First-principles data

[DFT-LDA] trigonal MgPb3Se2Te2 in P3m1, no. 156: hole mass (harmonic mean over directions) = 0.787 m_e
[DFT-LDA] monoclinic ordered Ga0.25Al0.75N in Cm, no. 8, -2.25% equibiaxial strain in (001): hole mass (harmonic mean over directions) = 0.692 m_e, energy relative to the unstrained cell = 13.67 meV/atom, mean in-plane stress, positive in tension = -9.622 GPa
[GGA-PBE] InGa5N6 in R3: hole mass (harmonic mean over directions) = 0.364 m_e
[mBJ] tetragonal LaBiGa2O6 in P4/mmm, no. 123, pressurized to 6 GPa (remark: doubtful): hole mass (harmonic mean over directions) = 1.429 m_e
[PBE+D3(BJ)] rhombohedral InGa2N3 in R3, no. 146: hole mass (harmonic mean over directions) = 0.283 m_e
[GGA-PBEsol] Ruddlesden-Popper strontium orthostannate in I4/mmm, no. 139, (110) biaxial strain, ε_∥ = +1.6%, ε_⊥ = 0 (remark: doubtful): hole mass (harmonic mean over directions) = 1.358 m_e
[GGA-PBE] cubic indium fluoride in Pm-3m, no. 221, lattice fixed to that of ScF3 (remark: doubtful): hole mass (harmonic mean over directions) = 0.865 m_e
[GGA-PBE] monoclinic ordered Hf0.5Zr0.5O2 in Pc, no. 7, +1.5% equibiaxial strain in (100): hole mass (harmonic mean over directions) = 2.117 m_e, energy relative to the unstrained cell = 5.082 meV/atom, mean in-plane stress, positive in tension = 4.778 GPa
[GGA-PBE] tetragonal ordered Sn0.5Ge0.5S in P4mm, no. 99: hole mass (harmonic mean over directions) = 0.311 m_e
[r2SCAN meta-GGA] wurtzite magnesium sulfide in P63mc, no. 186: hole mass (harmonic mean over directions) = 0.750 m_e
[vdW-DF2] Si2GeO6 in C222, +2.25% biaxial strain in the (001) plane, other dimensions held (remark: doubtful): hole mass (harmonic mean over directions) = 2.829 m_e
[GGA-PBEsol] Sc2AlN3 in Immm: hole mass (harmonic mean over directions) = 0.405 m_e
[r2SCAN meta-GGA] rhombohedral Cs6OCl4 in R-3c, no. 167, uniaxial ε_[0001] = +2%, ε_⊥ = 0 (remark: doubtful): hole mass (harmonic mean over directions) = 6.772 m_e
[PBE+D3(BJ)] B1 rubidium iodide: hole mass (harmonic mean over directions) = 1.112 m_e
[SCAN] orthorhombic In2B3N5 in Fmm2, no. 42, pressurized to 0.5 GPa (remark: doubtful): hole mass (harmonic mean over directions) = 1.060 m_e
[GGA-PBE] orthorhombic Pb2HfTiO6 in Amm2, no. 38 (remark: doubtful): hole mass (harmonic mean over directions) = 0.552 m_e